Calculations on orthorhombic barium indate (Ba₂In₂O₅) (Ima2) ((001)-plane biaxial strain: +1%, cell clamped out of plane) with PBEsol yield an energy relative to the unstrained cell of 2.271 meV/atom and a mean in-plane stress, positive in tension of 2.302 GPa. Calculations on PdAuCu3 (C2/c) (+1.5% shear strain between [010] and [100]) with PET-MAD-S 1.6 (machine-learned potential) yield an energy relative to the unstrained cell of 0.526 meV/atom and a shear stress of 0.870 GPa. Calculations on KLaSn2O6 (I-42m) (+2% biaxial strain in the (001) plane) with MACE-MPA-0 (machine-learned potential) yield an energy relative to the unstrained cell of 7.854 meV/atom and a mean in-plane stress, positive in tension of 4.466 GPa. With PBEsol, we obtain for rhombohedral In₃Ga₄P₅As₂ (R3m) ((0001)-plane biaxial strain: +3%, cell clamped out of plane) an energy relative to the unstrained cell of 19.86 meV/atom and a mean in-plane stress, positive in tension of 4.397 GPa. Calculations on tetragonal IrCoV₂Si₂ (P4̄m2) (+2% strain along [110], no Poisson relaxation) with PBEsol yield an energy relative to the unstrained cell of 5.117 meV/atom and a uniaxial stress, positive in tension of 5.773 GPa. Calculations on tetragonal Al₂Cu₄NbTi (P4/mmm) (under biaxial strain of +1% in the (001) plane) with PET-OMat-S (machine-learned potential) yield an energy relative to the unstrained cell of 1.044 meV/atom and a mean in-plane stress, positive in tension of 1.202 GPa. Calculations on tetragonal AgBa₂SbO₆ (I4/m) (+2.4% strain along [001], no Poisson relaxation) with SevenNet-0+D3(BJ) (machine-learned potential) yield an energy relative to the unstrained cell of 3.086 meV/atom and a uniaxial stress, positive in tension of 2.682 GPa. Calculations on PdAs2O6 (P-31m) (-1% biaxial strain in the (10-10) plane) with PET-MAD-S 1.6 (machine-learned potential) yield an energy relative to the unstrained cell of 1.465 meV/atom and a mean in-plane stress, positive in tension of -2.269 GPa.